DFT results

[DFT (r2SCAN)] amorphous oxide of Ga and Zn in the atomic ratio 1:1, Ga atom (neighbours O at 1.84, 1.85, 1.87 and 1.87 Å; nearest metal Ga at 2.89 Å; 4.46 Å from the defect) at an O vacancy (charge +1; the missing O was bonded to 3 Ga; nearest metals Ga at 1.9 Å, Ga at 2.3 Å, Zn at 2.8 Å, Ga at 3.0 Å and Zn at 3.4 Å) (remark: a learned potential made the glass; this form is never the stable one in HSE06): integrated s spin density within the atom's PAW sphere = 0.003 electrons, p component of the local spin magnetization in the PAW sphere = 0.003 electrons, d component of the site-projected spin magnetisation (PAW sphere) = 0.001 electrons
[B2GP-PLYP-D3(BJ)//ωB97X-D3(BJ)] gas-phase dissociative electron attachment e⁻ + AlMe(OH)2 → Al(OH)2⁻ + CH3 (remark: not checked against measurements): thermochemical threshold E_th(0 K) = 2.19 eV
[DFT (r2SCAN)] Ga-doped wurtzite Al0.75Sc0.25N with Ga on 16.7% of cation sites, (0001) film with ε_xx = ε_yy = -1% in the film plane, one Al28Sc12Ga8N48 SQS supercell, all dipoles reversed together via the layered hexagonal structure: P_sp (half the switching charge along c) = 124.7 μC cm⁻²
[rev-vdW-DF2] hydroxylated monoclinic HfO2(-111), with 2.3 terminal OH and 2.3 bridging OH per nm², band of the O-H stretch of hydrogen-bonded OH bonded to two Hf (one mode per cell) at the reacting site after the step O-H* + O-HfCl3* → (O)2HfCl2* + HCl (earlier: HfCl4 binds at O-H and loses Cl as HCl), 1.3 nm² cell (remark: not checked against measurements; the product may have lower forms): absolute IR intensity A per cell (E-field perpendicular to the surface) = 26 km/mol
[HSE06 on r2SCAN+rVV10 geometries] polar Pca2₁ phase of ZrO2 with 6.25 cat.% Sr and compensating vacancies on 3.12% of O sites, (001) film, -2% biaxial strain, one Zr30Sr2O62 SQS (remark: not checked against measurements): calculated band gap (counting any defect levels) = 5.1 eV
[r2SCAN+rVV10] ZnO(0001) (wurtzite, hydroxylated, bridging OH 5.6/nm²), inhibitor layer of butanethiol (bound by BuSH + OH* → C4H9S* + H2O), 1.44 nm² supercell, coverage of 0.7 molecules/nm²: van der Waals surface coverage = 0.23, maximum opening diameter = 8.5 Å, mean vertical distance from the surface to the molecules' topmost atoms = 3.3 Å
[hybrid DFT (HSE06)] Si2CN4 (space group #41), Si-site Ga (Ga_Si) (remark: the host's gap may be too narrow; not checked against measurements): (0/−) level relative to the valence band maximum = 0.62 eV, (0/−) level's depth below the conduction band minimum = 5.19 eV
[RPBE//rev-vdW-DF2] surface reaction AlI3* + NiCl2* ⟶ AlClI3* + NiCl* on the Al/Ni-terminated NiAl(110) slab (remark: this method puts whole depositions too far uphill; an adsorbate has partly split): reaction energy with each species adsorbed separately = -0.07 eV
[HSE06 on r2SCAN geometries] amorphous 3:1:2 indium-gallium-zinc oxide, In atom (bonded to 5 O; to 6 O without the defect; 2.46 Å from the defect) at an O vacancy (charge +2; the missing O was bonded to 3 In and 1 Ga; nearest metals Ga at 2.2 Å, In at 2.3 Å, In at 2.4 Å, In at 2.5 Å and Zn at 3.2 Å) (remark: such values missed their lab check, which had only other elements; a learned potential made the glass): ¹¹⁵In quadrupolar coupling constant C_Q = -174 MHz
[LAK on r2SCAN geometries] amorphous 4:2:3 indium-gallium-zinc oxide, O atom (bonded to 3 In and 1 Zn; 3.14 Å from the defect) at an O vacancy holding two H (charge +2; as one H on metal and a hydroxyl; the missing O was bonded to 3 In; nearest metals In at 2.0 Å, In at 2.2 Å, In at 2.2 Å, Ga at 3.0 Å and Zn at 3.1 Å) (remark: such values missed their lab check; a learned potential made the glass): ¹⁷O quadrupolar coupling constant C_Q = -3.67 MHz
[ωB97M-V//ωB97X-D3(BJ)] reaction Co(CO)2(NO)(N2)(g) → Co(CO)(NO)(N2)(g) + CO(g) (remark: not checked against measurements; spin-contaminated): bond dissociation energy at 0 K = 1.16 eV
[RPBE + harmonic transition-state theory on rescaled r2SCAN geometries and vibrations] Al3Sc (space group Pm-3m), S migration by the interstitial mechanism (remark: not checked against measurements; most of the impurity would be trapped at vacancies, so a measured diffusivity would be lower): log₁₀[D(100 °C)/(m² s⁻¹)] = -16.7, log₁₀[D(400 °C)/(m² s⁻¹)] = -12.4, log₁₀[D(800 °C)/(m² s⁻¹)] = -10.5, apparent activation energy of the diffusion coefficient at 400 °C = 0.71 eV, log₁₀ of the diffusivity prefactor in m²/s at 400 °C = -7.1
[r2SCAN with HSE06 band edges] diamond-cubic Ge (space group Fd-3m), interstitial Mo, in the growth that favours it most, with chemical potentials relative to the elements of -0.43 eV for Mo (remark: an unsure finite-size correction; a lower state may be missing; not checked against measurements): formation energy (charge +1, Fermi level at VBM) = 3.98 eV, formation energy (charge 0, Fermi level at VBM) = 4.35 eV, formation energy (charge -1, Fermi level at VBM) = 5.32 eV, formation energy (charge -2, Fermi level at VBM) = 6.62 eV, E_form (E_F at midgap) = 4.35 eV
[PBE0-D3(BJ)//ωB97X-D3(BJ)] gas-phase dissociative ionization e⁻ + Ge(tBu)Cl3 → Ge(tBu)Cl2⁺ + Cl + 2 e⁻ (remark: not checked against measurements): thermochemical threshold E_th(0 K) = 11.28 eV
[r2SCAN+rVV10] polar Pca2₁ phase of HfO2 with 3.12 cat.% Sr and compensating vacancies on 1.56% of O sites, +3% biaxially strained (111) film, disorder represented by a single Hf31SrO63 SQS, concerted polarization flip, polar and spacer layers exchanging roles (remark: this method missed its lab check; real films switch at far lower fields): E_c (intrinsic, max. path slope, forward) = 10.4 MV/cm, intrinsic coercive field for backward switching, from the steepest slope of the energy path = 10.4 MV/cm
[PBE0-D3(BJ)//ωB97X-D3(BJ)] gas-phase EI fragmentation pathway TaOCl3 + e⁻ → TaCl3 + O⁺ + 2e⁻ (remark: not checked against measurements; a ground state's spin is unsure): thermochemical threshold E_th(0 K) = 21.82 eV